the dissociation of adsorbed SiCl₂CH₃ into adsorbed SiClCH₃ and Cl on Ni/Si-terminated NiSi(010) (b < a < c setting) was studied in rev-vdW-DF2, where its transition-state Si–Cl bond length for the bond being broken equals 2.55 Å, its magnitude of the imaginary frequency at the transition state in the rigid-slab approximation equals 139 1/cm, its Bader charge on the adsorbate in the transition state (net) equals -0.56 e and its zero-point vibrational energy correction to the forward reaction barrier equals -0.03 eV.